the beryllium–boron neutral-atom pair in isolation (lowest electronic state found, spin-unrestricted) was studied in scalar-relativistic r²SCAN, where its excess of α over β electrons at an interatomic distance of 0.25 Å equals 1, its excess of α over β electrons at an interatomic distance of 0.3 Å equals 1, its excess of α over β electrons at an interatomic distance of 0.35 Å equals 1, its excess of α over β electrons at an interatomic distance of 0.4 Å equals 1, its excess of α over β electrons at an interatomic distance of 0.45 Å equals 1 and its excess of α over β electrons at an interatomic distance of 0.5 Å equals 1.
the aluminum–lanthanum neutral-atom pair in isolation (lowest electronic state found, spin-unrestricted) was studied in scalar-relativistic LDA (remark: unlike r2SCAN's), where its excess of α over β electrons at an interatomic distance of 0.25 Å equals 4 and its excess of α over β electrons at an interatomic distance of 0.7 Å equals 2.
Within scalar-relativistic MP2, an isolated neutral Ni–Ni atom pair (lowest electronic state found, spin-unrestricted) (remark: less sure, as one determinant describes the pair poorly; unlike r2SCAN's) is found to have an excess of α over β electrons at an interatomic distance of 1.6 Å of 0.00.
an isolated pair of neutral Ge and Xe atoms (lowest electronic state found, spin-unrestricted) was studied in scalar-relativistic Hartree-Fock (remark: unlike r2SCAN's), where its excess of α over β electrons at an interatomic distance of 0.35 Å equals 2 and its excess of α over β electrons at an interatomic distance of 0.4 Å equals 2.
the xenon–tungsten neutral-atom pair in isolation (lowest electronic state found, spin-unrestricted) was studied in scalar-relativistic PBE0 (remark: unlike r2SCAN's), where its excess of α over β electrons at an interatomic distance of 0.6 Å equals 2 and its excess of α over β electrons at an interatomic distance of 2.2 Å equals 4.
Within scalar-relativistic PBE0, the rhodium–osmium neutral-atom pair in isolation (lowest electronic state found, spin-unrestricted) (remark: unlike r2SCAN's) is found to have an excess of α over β electrons at an interatomic distance of 0.8 Å of 5 and an excess of α over β electrons at an interatomic distance of 1.8 Å of 1.
Within scalar-relativistic Hartree-Fock, the selenium–palladium neutral-atom pair in isolation (lowest electronic state found, spin-unrestricted) (remark: the basis may hold a barely bound electron too tightly; unlike r2SCAN's) is found to have an excess of α over β electrons at an interatomic distance of 0.35 Å of 2.
the fluorine–argon neutral-atom pair in isolation (lowest electronic state found, spin-unrestricted) was studied in scalar-relativistic r²SCAN, where its excess of α over β electrons at an interatomic distance of 0.4 Å equals 1, its excess of α over β electrons at an interatomic distance of 0.45 Å equals 1, its excess of α over β electrons at an interatomic distance of 0.5 Å equals 1, its excess of α over β electrons at an interatomic distance of 0.6 Å equals 1, its excess of α over β electrons at an interatomic distance of 0.7 Å equals 1 and its excess of α over β electrons at an interatomic distance of 0.8 Å equals 1.
an isolated pair of neutral Ni and Xe atoms (lowest electronic state found, spin-unrestricted) was studied in scalar-relativistic r²SCAN (remark: spin-contaminated, so the true ground state's may differ), where its excess of α over β electrons at an interatomic distance of 0.4 Å equals 0.00 and its excess of α over β electrons at an interatomic distance of 0.7 Å equals 0.00.
Within scalar-relativistic Hartree-Fock, the lithium–rhodium neutral-atom pair in isolation (lowest electronic state found, spin-unrestricted) (remark: unlike r2SCAN's) is found to have an excess of α over β electrons at an interatomic distance of 1.3 Å of 2 and an excess of α over β electrons at an interatomic distance of 1.4 Å of 2.
an isolated pair of neutral Ne and Cl atoms (lowest electronic state found, spin-unrestricted) was studied in scalar-relativistic ωB97M-V (remark: unlike r2SCAN's), where its excess of α over β electrons at an interatomic distance of 0.15 Å equals 1 and its excess of α over β electrons at an interatomic distance of 0.2 Å equals 1.
the silicon–ruthenium neutral-atom pair in isolation (lowest electronic state found, spin-unrestricted) was studied in scalar-relativistic LDA (remark: unlike r2SCAN's), where its excess of α over β electrons at an interatomic distance of 0.5 Å equals 0.00, its excess of α over β electrons at an interatomic distance of 1.5 Å equals 0.00 and its excess of α over β electrons at an interatomic distance of 1.6 Å equals 0.00.
the niobium–technetium neutral-atom pair in isolation (lowest electronic state found, spin-unrestricted) was studied in scalar-relativistic r²SCAN, where its excess of α over β electrons at an interatomic distance of 0.3 Å equals 2, its excess of α over β electrons at an interatomic distance of 0.35 Å equals 0.00, its excess of α over β electrons at an interatomic distance of 0.45 Å equals 2, its excess of α over β electrons at an interatomic distance of 0.5 Å equals 2, its excess of α over β electrons at an interatomic distance of 0.6 Å equals 2 and its excess of α over β electrons at an interatomic distance of 0.7 Å equals 2.
Within scalar-relativistic MP2, an isolated pair of neutral Ca and Ba atoms (lowest electronic state found, spin-unrestricted) (remark: less sure, as one determinant describes the pair poorly; unlike r2SCAN's) is found to have an excess of α over β electrons at an interatomic distance of 3 Å of 0.00 and an excess of α over β electrons at an interatomic distance of 3.25 Å of 0.00.
Within scalar-relativistic r²SCAN, an isolated pair of neutral Si and Sr atoms (lowest electronic state found, spin-unrestricted) is found to have an excess of α over β electrons at an interatomic distance of 0.2 Å of 2, an excess of α over β electrons at an interatomic distance of 0.25 Å of 2, an excess of α over β electrons at an interatomic distance of 0.3 Å of 2, an excess of α over β electrons at an interatomic distance of 0.35 Å of 2, an excess of α over β electrons at an interatomic distance of 0.4 Å of 2 and an excess of α over β electrons at an interatomic distance of 0.45 Å of 2.
the beryllium–bromine neutral-atom pair in isolation (lowest electronic state found, spin-unrestricted) was studied in scalar-relativistic r²SCAN, where its excess of α over β electrons at an interatomic distance of 0.1 Å equals 1, its excess of α over β electrons at an interatomic distance of 0.125 Å equals 1, its excess of α over β electrons at an interatomic distance of 0.15 Å equals 1, its excess of α over β electrons at an interatomic distance of 0.2 Å equals 1, its excess of α over β electrons at an interatomic distance of 0.25 Å equals 1 and its excess of α over β electrons at an interatomic distance of 0.3 Å equals 1.